Simulation summary

Formula & Space group & Case & Functional & B_0 [GPa] & lab value \\
\hline
TaNbC2 & R-3m & - & PET-OMat-S (machine-learned potential) & 300 & - \\
zinc-blende GaN & F-43m & - & DFT (PBE) & 172 & GaN (hexagonal, P63mc): bulk modulus = 194 GPa (Voigt average of measured single-crystal stiffnesses) \\
MnFeNi & Cm, monoclinic & - & SevenNet-0 (machine-learned potential) & 292 & - \\
CaF2-type CoSi₂ & - & - & DFT-LDA & 198 & CoSi2 (Fm-3m): bulk modulus = 158 GPa (298 K, 660 Å film on Si(100), from fitted C11 and C12, Brillouin scattering) \\
TlCl & F4̄3m, cubic & - & DFT (PBE) & 13 & TlCl (cubic, Pm-3m): bulk modulus = 23.6 GPa (single crystal, 293 K, from single-crystal elastic constants) \\
rock salt AlN & - & lattice fixed to that of TiN & DFT (PBE) & 146 & unstrained AlN (rocksalt, Fm-3m): bulk modulus = 221 GPa \\
AlB2-type BaGa2 & P6/mmm & - & DFT (PBEsol) & 41 & - \\
GeBiSbTe₄ & C2/m, monoclinic & - & PET-OMat-S (machine-learned potential) & 31 & - \\